DFT results

When an O atom (bonded to C; one of 2 alike) of intact adsorbed dicobalt hexacarbonyl tert-butylacetylene on uncovered, distorted (100) face of TaN in its cubic phase (coverage 0.65 per nm²) is calculated with PBEsol ΔSCF on r2SCAN+rVV10 geometries (remark: its lab check passed, but had no case like this; the thin slab distorts; the surface is metastable, as it has a lower form; a lower magnetic state wasn't used; partly dissociated, with a bond stretched by over 18%; the slab is probably too thin, so it may be 0.4 eV off; a charge-transfer final state, so the main line may lie higher), the core-level O 1s binding energy (from the Fermi level, calibrated to one measured line) is 532.66 eV.
When an O atom (bonded to H and C; donating an H bond to O) of intact adsorbed EtCOOH on hydroxylated anatase TiO2 (001) facet with 4.7 singly coordinated OH groups per nm² (coverage 0.78 per nm²) is calculated with HSE06 ΔSCF on r2SCAN+rVV10 geometries (remark: the real surface's full reconstruction is left out), the core-level O 1s binding energy (from the vacuum level of the adsorbate-free surface, calibrated to one measured line) is 538.52 eV and the core-level O 1s binding-energy shift (relative to the substrate's own line) is 2.76 eV.